Relaxed structures from a DFT study of Au on In's site in InAlP2 (P-4m2)

They can include metastable forms and reference structures, such as a clean host or a free molecule. Learned potentials proposed many of the starting structures, and made any amorphous part.

A periodic cell (Al12AuIn11P24), relaxed in r2SCAN:
48
Lattice="-4.0164 -8.0328 -5.6938 4.0164 -8.0328 5.6938 -8.0328 4.0164 5.6938" pbc="T T T"
Al -5.982 -6.093 -2.874
Al -2.054 -9.997 -2.847
P -2.003 -12.069 -1.579
P -6.035 -4.06 -1.582
P -6.049 -8.049 -1.522
P -2 -8.022 -1.521
P -2.028 -4.024 -1.534
In -8.072 -7.992 0.005
In -4.021 -8.026 0.004
In -8.097 -3.984 -0.039
In -4.047 -4.02 0.013
In -0.026 -3.934 0.029
P 0.11 -14.195 1.536
P 0.002 -10.104 1.514
P -3.987 -10.048 1.526
P -8.078 -5.982 1.544
P -8.022 -1.985 1.534
P -4.024 -6.025 1.562
P 0.028 -6.017 1.572
P -4.047 -2.011 1.568
P -0.118 -1.886 1.588
Al -1.991 -10.078 2.828
Al -5.998 -9.991 2.792
Al -6.051 -5.982 2.833
Al -1.999 -6.043 2.847
Al -9.991 -2.008 2.873
Al -6.048 -1.964 2.857
Al -2.074 -2.033 2.902
P -6.127 -11.93 4.128
P -1.956 -8.064 4.117
P -6 -7.999 4.103
P -6.031 -3.982 4.136
P -6.061 0.063 4.147
P 2.116 -8.137 4.15
P -2.007 -4.052 4.158
In -7.997 -8.132 5.659
In 0.075 -8.059 5.685
In -3.981 -8.024 5.66
In -8.02 -4.029 5.706
In -4.024 -4.007 5.689
In 0.023 -4.038 5.688
Au -8.008 3.974 5.694
P -4.025 -6.025 7.215
P 0.012 -6.035 7.249
P -4.005 -1.985 7.218
Al -6.033 -6.07 8.511
Al -2.043 -5.954 8.54
Al -5.97 -2.062 8.559

A periodic cell (Al12AuIn11P24, atomic moments summing to 1.1 μB), relaxed in r2SCAN:
48
Lattice="-4.0164 -8.0328 -5.6938 4.0164 -8.0328 5.6938 -8.0328 4.0164 5.6938" pbc="T T T"
Al -2.013 -10.024 -2.827
Al -6.026 -6.036 -2.829
Al -2.015 -6.036 -2.828
P -1.994 -12.057 -1.555
P -6.036 -8.03 -1.528
P -2.007 -8.031 -1.518
P -6.065 -4.02 -1.542
P -2.032 -4.011 -1.547
In -3.998 -12.058 0
In -4.025 -8.034 0.021
Au -12.04 -4.016 0.004
In -8.127 -4.014 -0.013
In -4.043 -4.013 0.014
In -0.007 -3.943 0.002
P -8.058 -6.017 1.547
P 0.016 -6 1.547
P -8.055 -2.006 1.541
P -0.003 -14.157 1.563
P -4.008 -10.055 1.559
P 0.011 -10.068 1.552
P -4.013 -6.022 1.566
P -4.015 -1.998 1.558
P -0.001 -1.905 1.562
Al -6.042 -10.051 2.822
Al -1.997 -10.054 2.848
Al -6.038 -6.025 2.835
Al -1.99 -6.021 2.846
Al -6.042 -2.004 2.833
Al -2.007 -1.989 2.86
P -6.142 -12.058 4.111
P -6.017 -8.045 4.12
P -1.951 -8.038 4.129
P 2.126 -8.037 4.127
P -6.029 -4.016 4.123
P -1.989 -4.013 4.133
P -6.047 0.01 4.121
In -8.011 -8.106 5.696
In -3.99 -8.048 5.66
In 0.092 -8.034 5.685
In -8.018 -4.018 5.7
In -4.013 -4.011 5.666
In -4.045 0.018 5.683
P -4.018 -6.035 7.196
P 0.011 -6.028 7.245
P -4.017 -1.999 7.208
Al -5.997 -6.032 8.526
Al -2.029 -6.025 8.504
Al -5.996 -2.009 8.527

A periodic cell (Al12AuIn11P24, charge +2), relaxed in r2SCAN:
48
Lattice="-4.0164 -8.0328 -5.6938 4.0164 -8.0328 5.6938 -8.0328 4.0164 5.6938" pbc="T T T"
Al -1.978 -9.998 -2.797
Al -6.074 -6.052 -2.797
Al -1.983 -6.058 -2.794
P -1.997 -12.052 -1.547
P -6.04 -8.028 -1.508
P -2.011 -8.033 -1.483
P -6.086 -4.028 -1.538
P -2.055 -4.018 -1.538
Au -0.001 -16.054 0.006
In -4.003 -12.042 0.004
In -4.034 -8.041 0.049
In -8.144 -4.024 0.02
In -4.064 -4.025 0.034
P -8.067 -2.005 1.536
P -4.022 -2 1.549
P -0.009 -14.197 1.581
P -4.006 -10.065 1.583
P 0.012 -10.079 1.565
P -8.058 -6.028 1.556
P -4.008 -6.027 1.577
P 0.035 -5.992 1.556
P -0.005 -1.859 1.571
Al -6.055 -10.021 2.801
Al -6.027 -6.019 2.839
Al -1.98 -6.004 2.841
Al -6.05 -2.013 2.828
Al -1.997 -10.059 2.862
Al -2.05 -1.965 2.885
P -6.195 -12.068 4.101
P -6.002 -8.046 4.12
P -1.918 -8.029 4.114
P 2.169 -8.04 4.108
P -6.027 -4.014 4.116
P -1.968 -3.999 4.119
P -6.055 0.008 4.106
In -3.964 -8.059 5.646
In -4.008 -4.007 5.637
In -7.995 -8.107 5.67
In 0.105 -8.036 5.706
In -7.999 -4.021 5.693
In -4.064 0.029 5.675
In -8.039 0.078 5.668
P -4.021 -6.035 7.162
P 0.003 -6.018 7.238
P -4.003 -1.996 7.183
Al -5.975 -6.081 8.492
Al -2.058 -6.058 8.466
Al -5.958 -1.965 8.493

A periodic cell (Al12AuIn11P24, charge -2), relaxed in r2SCAN:
48
Lattice="-4.0164 -8.0328 -5.6938 4.0164 -8.0328 5.6938 -8.0328 4.0164 5.6938" pbc="T T T"
Al -2.047 -10.055 -2.853
Al -5.954 -6.012 -2.866
Al -2.044 -6.004 -2.854
P -1.977 -12.064 -1.546
P -6.013 -8.027 -1.543
P -1.991 -8.029 -1.55
P -6.013 -4.01 -1.543
P -1.98 -3.997 -1.538
In -3.983 -12.067 0.006
In -8.024 -8.029 0.008
In -3.999 -8.034 0.001
In 0.006 -8.027 0.013
Au -12.008 -4.02 0.01
In -8.084 -4.014 -0.043
In -3.997 -3.997 0.002
In 0.014 -12.115 0.058
In 0.013 -3.946 0.061
P 0.021 -14.133 1.536
P 0.014 -1.93 1.542
P -4 -10.043 1.554
P 0.018 -10.039 1.555
P -8.041 -6.011 1.557
P -4.009 -6.018 1.561
P 0.008 -6.018 1.56
P -8.037 -2.018 1.558
P -3.995 -1.995 1.568
Al -6.032 -6.035 2.85
Al -6.019 -1.996 2.844
Al -1.945 -2.007 2.835
Al -6.01 -10.094 2.875
Al -1.986 -10.039 2.852
Al 2.016 -9.987 2.891
Al 2.01 -6.078 2.89
Al -1.993 -6.033 2.86
P -6.023 -8.047 4.144
P -6.013 -4.016 4.14
P -6.023 0.008 4.149
P -6.084 -12.055 4.164
P -1.991 -8.036 4.159
P 2.113 -8.032 4.188
P -1.997 -4.02 4.152
In -4.01 -8.034 5.705
In 0.092 -8.028 5.662
In -4.002 -4.021 5.711
P -4.005 -6.027 7.26
P 0.032 -6.036 7.255
P -4.011 -2.007 7.255
Al -1.977 -5.984 8.565

A periodic cell (Al12AuIn11P24, charge -1, atomic moments summing to 0.6 μB), relaxed in r2SCAN:
48
Lattice="-4.0164 -8.0328 -5.6938 4.0164 -8.0328 5.6938 -8.0328 4.0164 5.6938" pbc="T T T"
Al -5.994 -6.054 -2.866
Al -2.038 -10.025 -2.847
P -2 -12.069 -1.571
P -6.016 -4.033 -1.569
P -2.011 -4.008 -1.555
P -6.041 -8.038 -1.532
P -1.999 -8.024 -1.537
In -8.081 -4.004 -0.054
In -8.056 -8.013 0.009
In -4.016 -8.031 -0.001
In 0.006 -8.035 0.011
In -4.021 -4.006 0.001
In -0.011 -3.924 0.021
P 0.036 -14.181 1.546
P 0.005 -10.083 1.524
P -4.002 -10.048 1.533
P -8.057 -5.996 1.547
P 0.004 -6 1.548
P -8.034 -2.005 1.535
P -4.024 -6.019 1.554
P -4.027 -2 1.561
P -0.037 -1.895 1.573
Al -6.01 -10.064 2.833
Al -1.996 -10.06 2.831
Al -6.046 -6.014 2.84
Al -2.006 -6.038 2.844
Al -10.038 -2.006 2.845
Al -6.041 -1.982 2.845
Al 2.001 -10.021 2.851
Al 2.018 -6.078 2.864
Al -2.016 -2.01 2.86
P -1.996 -8.051 4.129
P -6.022 -8.036 4.114
P -6.026 -4.002 4.134
P -2.007 -4.032 4.14
P -6.042 0.036 4.138
P -6.089 -12.012 4.151
P 2.079 -8.066 4.164
In -8.019 -8.132 5.692
In -4.011 -8.026 5.678
In 0.059 -8.044 5.658
In -4.015 -4.013 5.694
In 0.018 -4.037 5.688
Au -8.018 3.99 5.688
P -4.02 -6.022 7.235
P 0.012 -6.041 7.238
P -4.017 -1.999 7.235
Al -2.008 -5.966 8.545

A periodic cell (Al12AuIn11P24, charge +1, atomic moments summing to 0.6 μB), relaxed in r2SCAN:
48
Lattice="-4.0164 -8.0328 -5.6938 4.0164 -8.0328 5.6938 -8.0328 4.0164 5.6938" pbc="T T T"
Al -2.005 -10 -2.817
Al -6.039 -6.072 -2.828
P -2.001 -12.062 -1.562
P -6.059 -4.041 -1.56
P -6.047 -8.039 -1.511
P -2.006 -8.027 -1.5
P -2.046 -4.02 -1.543
In -4 -12.056 0
In -4.029 -8.03 0.028
In -8.117 -4.005 -0.011
In -4.058 -4.022 0.023
In -0.016 -3.93 -0.011
P 0.01 -10.096 1.539
P -8.043 -1.996 1.533
P 0.037 -14.203 1.568
P -3.996 -10.055 1.552
P -8.062 -6.004 1.551
P -4.015 -6.023 1.57
P 0.025 -5.997 1.557
P -4.034 -2.005 1.561
P -0.051 -1.867 1.591
Al -1.994 -10.067 2.843
Al -6.025 -10.013 2.796
Al -6.037 -6.003 2.838
Al -1.992 -6.025 2.845
Al -6.05 -1.989 2.842
Al -10.003 -2.031 2.881
Al -2.061 -1.996 2.894
P -6.15 -12.005 4.115
P 2.129 -8.078 4.129
P -6 -8.028 4.111
P -1.938 -8.048 4.117
P -6.027 -3.999 4.126
P -1.987 -4.025 4.136
P -6.055 0.035 4.126
In -7.995 -8.126 5.66
In -3.973 -8.04 5.653
In 0.083 -8.046 5.698
In -8.008 -4.026 5.699
In -4.016 -4.005 5.663
In -4.06 0.034 5.691
Au -8.025 3.996 5.698
P -4.018 -6.027 7.189
P 0.008 -6.027 7.241
P -4.006 -1.992 7.203
Al -5.999 -6.069 8.501
Al -2.044 -6.007 8.502
Al -5.972 -2.01 8.519

A periodic cell (Al24AuIn23P48, atomic moments summing to 1.1 μB), relaxed in r2SCAN:
96
Lattice="0 8.0328 11.3876 8.0328 -12.0491 0 8.0328 12.0491 0" pbc="T T T"
In 8.034 -8.127 0.014
In 4.005 -4.004 -0.001
In 8.032 -4.038 0.005
In 12.06 -4.006 0.001
Au 0.021 -0.002 0.011
In 8.037 4.045 0
In 12.064 4.009 -0.001
In 8.037 8.13 0.01
P 8.036 -6.07 1.546
P 3.994 -1.994 1.546
P 8.032 -2.014 1.547
P 12.069 -1.995 1.548
P 3.997 1.996 1.545
P 8.033 2.023 1.548
P 12.065 1.999 1.548
P 4.017 6.022 1.54
P 12.047 6.025 1.539
P 8.033 6.073 1.546
P 8.025 -10.155 1.565
P 8.022 10.152 1.563
Al 6.02 -6.03 2.838
Al 10.045 -6.031 2.843
Al 6.011 -1.996 2.831
Al 10.05 -1.998 2.832
Al 6.012 2.009 2.835
Al 10.049 2.011 2.837
Al 6.022 6.032 2.842
Al 10.042 6.035 2.844
Al 1.997 1.982 2.856
Al 14.061 1.989 2.86
Al 6.031 10.057 2.865
Al 10.026 10.06 2.854
P 6.028 -4.01 4.121
P 10.041 -4.011 4.124
P 6.018 0.005 4.14
P 10.049 0.006 4.137
P 2.006 4.006 4.133
P 6.029 4.018 4.137
P 10.041 4.022 4.142
P 14.059 4.012 4.135
P 6.033 8.033 4.143
P 10.035 8.041 4.142
P 2.017 -0.008 4.178
P 14.05 -0.001 4.176
In 8.033 -4.016 5.676
In 4.028 -0.002 5.718
In 8.034 0.015 5.675
In 12.041 0.002 5.711
In 4.016 4.019 5.691
In 8.033 4.025 5.7
In 12.054 4.021 5.696
In 4.015 8.033 5.683
In 8.033 8.034 5.701
In 12.056 8.032 5.683
In 8.031 12.041 5.716
In 8.032 16.053 5.681
P 8.038 -6.035 7.216
P 8.037 -1.996 7.207
P 8.034 2.009 7.243
P 4.012 6.032 7.241
P 4.007 10.03 7.247
P 8.031 14.059 7.249
P 4.021 2.016 7.253
P 12.046 2.015 7.255
P 8.032 6.033 7.259
P 12.054 6.036 7.251
P 8.035 10.028 7.265
P 12.066 10.022 7.255
Al 6.058 -2.018 8.532
Al 10.02 -2.016 8.527
Al 6.03 2.005 8.549
Al 10.035 2.002 8.549
Al 1.992 6.034 8.528
Al 6.014 6.024 8.549
Al 14.083 6.035 8.529
Al 6.014 10.04 8.546
Al 6.025 14.066 8.549
Al 10.039 14.065 8.547
Al 10.046 6.024 8.552
Al 10.053 10.04 8.55
P 6.038 -0.014 9.833
P 10.031 -0.015 9.837
P 2.002 4.03 9.832
P 6.023 4.013 9.843
P 10.044 4.011 9.844
P 14.07 4.034 9.835
P 1.886 8.036 9.816
P 5.992 8.034 9.844
P 10.073 8.034 9.847
P 14.191 8.034 9.835
P 6.025 12.052 9.838
P 10.051 12.054 9.84
In 3.92 8.032 11.364
In 8.031 8.036 11.38
In 12.142 8.035 11.369
In 4.011 12.04 11.385

A periodic cell (Al24AuIn23P48, charge +2), relaxed in r2SCAN:
96
Lattice="0 8.0328 11.3876 8.0328 -12.0491 0 8.0328 12.0491 0" pbc="T T T"
In 8.046 -8.136 0
In 4.015 -4.013 -0.001
In 12.054 -4.013 0.002
Au 0.016 -0.003 0.015
In 4.016 4.017 0.001
P 8.036 -6.084 1.538
P 3.994 -1.996 1.54
P 8.031 -2.004 1.538
P 12.068 -1.998 1.544
P 4.004 2.003 1.547
P 8.038 2.032 1.55
P 12.074 2.005 1.546
P 4.023 6.024 1.544
P 12.049 6.025 1.548
P 8.033 6.088 1.541
P 8.04 -10.189 1.579
P 8.011 10.18 1.575
Al 6.022 -6.04 2.833
Al 10.048 -6.037 2.828
Al 6.016 -1.998 2.828
Al 10.043 -1.996 2.826
Al 6.019 2.017 2.841
Al 10.053 2.016 2.837
Al 6.023 6.045 2.839
Al 10.042 6.041 2.839
Al 2.033 1.975 2.883
Al 14.047 1.968 2.879
Al 6.002 10.068 2.886
Al 10.05 10.076 2.871
P 6.018 -4.017 4.112
P 10.056 -4.017 4.107
P 6.017 0.005 4.133
P 10.054 0.007 4.132
P 2.013 4.011 4.132
P 6.028 4.035 4.139
P 10.046 4.03 4.143
P 14.06 4.002 4.133
P 6.036 8.04 4.147
P 10.026 8.047 4.139
P 2.02 -0.009 4.204
P 14.047 -0.009 4.202
In 8.039 -4.008 5.638
In 4.052 0.005 5.733
In 8.036 0.039 5.652
In 12.022 0.017 5.723
In 4.019 4.016 5.695
In 8.036 4.022 5.692
In 12.053 4.004 5.694
In 4.011 8.046 5.677
In 8.032 8.03 5.706
In 12.057 8.037 5.673
In 8.03 12.046 5.736
In 8.036 16.037 5.665
P 8.033 -6.027 7.179
P 8.043 -1.99 7.177
P 8.035 2.012 7.244
P 4.002 6.047 7.244
P 12.062 6.04 7.247
P 4.024 2.02 7.263
P 12.047 2.018 7.275
P 8.032 6.028 7.261
P 4.007 10.033 7.258
P 8.036 10.021 7.271
P 12.076 10.013 7.265
P 8.037 14.069 7.258
Al 6.088 -1.991 8.509
Al 10.008 -1.979 8.497
Al 6.035 2.01 8.548
Al 1.966 6.019 8.5
Al 6.009 6.023 8.545
Al 10.049 6.025 8.549
Al 14.1 6.003 8.498
Al 10.031 2.015 8.552
Al 6.015 10.044 8.553
Al 10.056 10.041 8.554
Al 6.032 14.064 8.553
Al 10.042 14.069 8.552
P 6.042 -0.015 9.839
P 10.041 -0.011 9.836
P 2.007 4.044 9.837
P 6.025 4.017 9.841
P 10.045 4.02 9.846
P 14.063 4.037 9.839
P 5.974 8.034 9.842
P 10.097 8.034 9.848
P 14.237 8.025 9.814
P 1.842 8.051 9.798
P 6.022 12.055 9.842
P 10.056 12.055 9.838
In 8.033 3.995 11.385
In 3.907 8.039 11.376
In 8.03 8.045 11.369
In 12.16 8.034 11.379
In 8.039 12.085 11.374
In 12.062 12.052 11.385
In 8.035 16.173 11.38

A periodic cell (Al24AuIn23P48, charge -2), relaxed in r2SCAN:
96
Lattice="0 8.0328 11.3876 8.0328 -12.0491 0 8.0328 12.0491 0" pbc="T T T"
In 4.002 -4.002 0.003
In 8.034 -4.022 0.013
In 12.066 -4.003 0.005
Au 0.015 0.001 0.003
In 4.004 4.003 0.002
In 8.034 4.019 0.008
In 12.063 4.002 0.002
In 8.032 -8.11 0.052
In 8.034 8.111 0.055
P 8.032 -10.125 1.521
P 4 1.993 1.549
P 12.066 1.993 1.55
P 4.017 6.023 1.549
P 12.05 6.023 1.547
P 8.033 10.127 1.522
P 8.031 -6.028 1.554
P 3.999 -1.995 1.55
P 8.033 -2.004 1.559
P 12.067 -1.995 1.551
P 8.033 2 1.552
P 8.034 6.023 1.55
Al 6.006 -2.005 2.841
Al 10.057 -2.004 2.841
Al 1.95 2.012 2.817
Al 6.009 2 2.834
Al 10.055 2.002 2.835
Al 14.113 2.014 2.819
Al 6.027 6.018 2.85
Al 10.038 6.019 2.849
Al 6.081 10.037 2.822
Al 9.983 10.036 2.819
Al 6.025 -6.021 2.854
Al 10.038 -6.021 2.853
P 6.026 -4.009 4.149
P 10.043 -4.01 4.147
P 2.006 0 4.131
P 6.025 0 4.147
P 10.043 0.003 4.146
P 14.063 0.003 4.135
P 2.011 4.018 4.146
P 6.024 4.003 4.144
P 10.047 4.007 4.144
P 14.059 4.02 4.147
P 6.022 8.025 4.145
P 10.048 8.025 4.145
In 8.035 -8.018 5.7
In 8.035 -4.018 5.712
In 3.997 -0.006 5.689
In 8.034 -0.015 5.705
In 12.069 -0.006 5.689
In 4.013 4.023 5.699
In 8.035 4.016 5.695
In 12.057 4.026 5.702
In 4.024 8.029 5.705
In 8.034 8.031 5.688
In 12.045 8.028 5.707
In 8.036 12.049 5.683
P 4.018 2.006 7.247
P 8.033 2.009 7.25
P 12.047 2.006 7.247
P 4.014 10.043 7.245
P 8.034 10.04 7.246
P 12.052 10.044 7.246
P 8.032 14.054 7.247
P 8.034 -6.027 7.257
P 8.033 -2.011 7.256
P 4.018 6.02 7.252
P 8.034 6.024 7.25
P 12.049 6.021 7.256
Al 6.021 6.031 8.549
Al 6.02 10.033 8.541
Al 10.044 10.032 8.542
Al 6.022 -2.065 8.578
Al 10.041 -2.063 8.576
Al 6.022 1.994 8.556
Al 10.041 1.993 8.557
Al 10.044 6.031 8.55
Al 2.009 6.075 8.578
Al 14.058 6.076 8.579
Al 6.024 14.069 8.553
Al 10.038 14.07 8.552
P 6.04 -0.014 9.84
P 10.027 -0.015 9.842
P 1.994 4.027 9.843
P 6.027 4.015 9.842
P 10.042 4.014 9.843
P 14.074 4.026 9.843
P 6.019 8.034 9.848
P 10.053 8.034 9.849
P 6.026 12.048 9.838
P 10.041 12.048 9.837
P 1.92 8.03 9.867
P 14.156 8.03 9.87
In 3.93 8.032 11.342
In 12.141 8.032 11.342
In 8.035 8.03 11.377

A periodic cell (Al24AuIn23P48, charge -1, atomic moments summing to 0.6 μB), relaxed in r2SCAN:
96
Lattice="0 8.0328 11.3876 8.0328 -12.0491 0 8.0328 12.0491 0" pbc="T T T"
In 8.046 -8.159 0.015
In 4.002 -4.004 0.003
In 8.032 -4.042 0.007
In 12.056 -4.008 0.004
Au 0.014 -0.014 -0.001
In 4.012 4.002 0
In 12.064 3.998 0
In 8.021 8.155 0.02
P 8.033 -6.081 1.535
P 3.998 -1.992 1.544
P 12.048 -1.999 1.549
P 4.019 1.992 1.546
P 8.036 2.01 1.541
P 12.066 1.985 1.541
P 4.016 6.019 1.544
P 12.051 6.019 1.541
P 8.028 6.07 1.533
P 8.065 -10.183 1.557
P 8.025 -2.016 1.55
P 8.003 10.172 1.566
Al 6.026 -6.039 2.841
Al 10.038 -6.037 2.842
Al 6.004 -2.008 2.837
Al 10.041 -2.011 2.84
Al 2.008 1.993 2.847
Al 6.022 2.004 2.837
Al 10.052 2.001 2.829
Al 14.088 1.975 2.829
Al 6.024 6.025 2.841
Al 10.036 6.03 2.834
Al 10.008 10.066 2.835
Al 6.024 10.046 2.852
P 6.023 -4.022 4.131
P 10.038 -4.024 4.133
P 6.027 -0.001 4.142
P 10.038 0 4.138
P 2.015 4.011 4.144
P 6.028 4.013 4.137
P 10.041 4.013 4.126
P 14.068 3.998 4.129
P 6.02 8.025 4.143
P 10.036 8.039 4.127
P 2.024 -0.001 4.162
P 14.052 -0.004 4.161
In 8.036 -8.026 5.694
In 8.03 -4.022 5.694
In 4.023 -0.01 5.711
In 8.032 -0.012 5.698
In 12.047 -0.002 5.698
In 4.021 4.021 5.702
In 8.037 4.014 5.69
In 12.053 4.012 5.678
In 4.014 8.029 5.696
In 8.033 8.031 5.688
In 12.042 8.031 5.688
In 8.037 12.048 5.695
P 8.026 -6.026 7.243
P 8.036 -2.018 7.241
P 8.033 2.006 7.245
P 12.045 2.01 7.245
P 8.028 6.021 7.24
P 12.037 6.015 7.228
P 4.024 10.04 7.238
P 8.038 10.036 7.244
P 8.032 14.059 7.247
P 4.02 2.007 7.255
P 4.011 6.027 7.251
P 12.059 10.027 7.251
Al 10.05 -2.048 8.544
Al 10.038 1.998 8.55
Al 6.02 6.025 8.546
Al 10.037 6.025 8.539
Al 14.042 6.057 8.543
Al 6.027 10.033 8.54
Al 10.046 10.032 8.543
Al 6.023 14.067 8.547
Al 6.036 -2.076 8.565
Al 6.028 1.989 8.556
Al 1.994 6.08 8.563
Al 10.036 14.075 8.554
P 6.04 -0.035 9.836
P 10.042 -0.02 9.83
P 1.993 4.044 9.84
P 6.023 4.007 9.842
P 10.04 4.012 9.839
P 14.058 4.032 9.833
P 6.021 8.031 9.839
P 10.051 8.027 9.839
P 6.026 12.05 9.834
P 10.047 12.051 9.835
P 14.143 7.999 9.863
P 1.933 8.056 9.86
In 3.951 8.036 11.341
In 12.121 8.02 11.339
In 8.036 8.028 11.373
In 8.036 12.071 11.386

A periodic cell (Al24AuIn23P48, charge +1, atomic moments summing to 0.6 μB), relaxed in r2SCAN:
96
Lattice="0 8.0328 11.3876 8.0328 -12.0491 0 8.0328 12.0491 0" pbc="T T T"
In 4.009 -4.008 0.003
In 12.048 -4.012 0.005
Au 0.027 -0.018 0.02
In 4.019 4.012 0.001
In 12.062 4.011 0.001
P 8.035 -6.093 1.533
P 3.994 -1.993 1.541
P 8.025 -2.014 1.541
P 4.014 2.001 1.548
P 8.037 2.026 1.543
P 12.069 1.997 1.544
P 4.019 6.022 1.545
P 12.048 6.023 1.543
P 8.029 6.09 1.537
P 8.051 -10.198 1.581
P 12.052 -2.001 1.55
P 8.001 10.185 1.591
Al 6.022 -6.042 2.831
Al 10.043 -6.042 2.832
Al 6.009 -1.999 2.831
Al 10.034 -2.005 2.833
Al 6.024 2.015 2.84
Al 10.05 2.01 2.833
Al 6.021 6.042 2.841
Al 10.04 6.042 2.835
Al 2.034 1.974 2.872
Al 14.053 1.962 2.863
Al 5.995 10.064 2.881
Al 10.041 10.08 2.863
P 6.017 -4.021 4.114
P 10.045 -4.023 4.116
P 6.02 0.004 4.137
P 10.044 0.004 4.133
P 2.012 4.006 4.136
P 6.03 4.029 4.137
P 10.042 4.025 4.131
P 14.066 3.998 4.127
P 6.029 8.037 4.147
P 10.025 8.047 4.132
P 2.027 -0.006 4.197
P 14.046 -0.006 4.194
In 8.03 -4.012 5.655
In 4.045 0 5.733
In 8.032 0.02 5.669
In 12.026 0.009 5.716
In 0.003 4.002 5.676
In 4.022 4.014 5.698
In 8.037 4.021 5.691
In 12.052 4.009 5.682
In 4.008 8.039 5.684
In 8.032 8.033 5.703
In 12.047 8.039 5.674
In 8.034 12.048 5.725
P 8.03 -6.023 7.203
P 8.038 -2.002 7.201
P 8.033 2.008 7.245
P 4.004 6.038 7.245
P 12.052 6.031 7.235
P 4.014 10.037 7.249
P 4.022 2.015 7.267
P 12.045 2.018 7.26
P 8.03 6.024 7.252
P 8.039 10.03 7.263
P 12.071 10.015 7.264
P 8.034 14.07 7.256
Al 6.069 -2.022 8.529
Al 10.025 -2.005 8.508
Al 10.033 2.009 8.548
Al 1.976 6.041 8.52
Al 6.014 6.025 8.546
Al 10.043 6.026 8.542
Al 14.076 6.025 8.51
Al 6.021 10.04 8.548
Al 6.025 14.068 8.549
Al 6.033 2.003 8.554
Al 10.053 10.037 8.553
Al 10.038 14.073 8.557
P 6.04 -0.026 9.84
P 10.046 -0.018 9.832
P 6.021 4.014 9.842
P 10.042 4.016 9.84
P 14.055 4.04 9.836
P 2 4.05 9.841
P 5.991 8.034 9.841
P 10.08 8.029 9.845
P 14.196 8.014 9.843
P 1.882 8.056 9.823
P 6.024 12.056 9.836
P 10.054 12.054 9.838
In 8.048 -0.12 11.383
In 8.031 3.99 11.385
In 3.93 8.041 11.364
In 8.032 8.037 11.371
In 12.137 8.026 11.37
In 8.038 12.084 11.376
In 8.024 16.186 11.383

A periodic cell (Al12AuIn11P24, charge +2), relaxed in HSE06:
48
Lattice="-4.0164 -8.0328 -5.6938 4.0164 -8.0328 5.6938 -8.0328 4.0164 5.6938" pbc="T T T"
P -4.024 -6.178 -4.093
Al -6.085 -6.054 -2.795
P -2.003 -12.046 -1.544
P -6.034 -8.027 -1.503
P -2.011 -8.033 -1.478
P -6.1 -4.029 -1.53
P -2.062 -4.025 -1.537
Au -0.004 -16.051 0.008
In -4.005 -12.041 0.005
In -4.031 -8.04 0.049
In -8.161 -4.021 0.018
In -4.068 -4.025 0.03
P -8.049 -6.023 1.543
P 0.038 -5.976 1.548
P -8.058 -2.003 1.524
P -4.024 -2.001 1.541
P -4.006 -10.064 1.579
P 0.013 -10.096 1.561
P -4.007 -6.027 1.57
P -0.002 -1.844 1.59
Al -6.059 -10.01 2.799
Al -6.025 -6.016 2.841
Al -1.979 -6.004 2.841
Al -6.048 -2.012 2.83
Al -1.999 -10.06 2.866
Al -9.996 -5.978 2.895
Al -10.002 -2.047 2.898
Al -2.057 -1.964 2.886
P -6.217 -12.066 4.079
P -6 -8.041 4.129
P -1.904 -8.029 4.122
P 2.186 -8.042 4.09
P -6.035 -4.012 4.126
P -1.968 -4 4.124
P -6.056 0.002 4.124
In -3.959 -8.057 5.643
In -4.01 -4.01 5.634
In -7.999 -8.123 5.663
In 0.118 -8.034 5.709
In -8.005 -4.022 5.703
In -4.056 0.025 5.677
In -8.048 0.095 5.664
P -4.018 -6.036 7.153
P -0.005 -6.018 7.235
P -4.004 -2.002 7.174
Al -5.969 -6.092 8.489
Al -2.063 -6.072 8.471
Al -5.955 -1.957 8.492

A periodic cell (Al12AuIn11P24, charge +1, net moment 1 μB), relaxed in HSE06:
48
Lattice="-4.0164 -8.0328 -5.6938 4.0164 -8.0328 5.6938 -8.0328 4.0164 5.6938" pbc="T T T"
P -3.983 -6.189 -4.109
Al -1.988 -10 -2.816
Al -6.051 -6.07 -2.826
P -2.008 -12.061 -1.562
P -6.061 -4.042 -1.551
P -6.042 -8.034 -1.505
P -2 -8.03 -1.497
P -2.046 -4.018 -1.545
In -4.001 -12.054 0.002
In -4.023 -8.033 0.028
In -8.125 -4.007 -0.018
In -4.054 -4.02 0.018
In -0.019 -3.911 -0.015
Au 0.002 -0.018 0.007
P 0.008 -10.111 1.531
P -8.051 -6 1.542
P 0.025 -5.976 1.549
P -8.039 -2.001 1.525
P -4.033 -2.001 1.548
P -4 -10.055 1.55
P -4.017 -6.024 1.561
P -0.04 -1.848 1.608
Al -1.997 -10.067 2.847
Al -6.031 -10.017 2.801
Al -6.034 -6.007 2.843
Al -1.994 -6.024 2.844
Al -6.046 -1.99 2.841
Al -9.994 -2.035 2.883
Al -2.065 -1.987 2.892
P -6.154 -12.015 4.11
P 2.131 -8.073 4.119
P -6.005 -8.032 4.123
P -1.937 -8.045 4.125
P -6.034 -3.999 4.135
P -1.983 -4.02 4.137
P -6.054 0.031 4.135
In -8.007 -8.144 5.656
In -3.974 -8.041 5.653
In 0.09 -8.041 5.689
In -8.01 -4.023 5.71
In -4.014 -4.01 5.661
In -4.057 0.032 5.694
P -4.015 -6.03 7.185
P 0.002 -6.03 7.232
P -4.007 -1.998 7.195
Al -5.997 -6.067 8.498
Al -2.041 -6.014 8.504
Al -5.973 -2.007 8.516
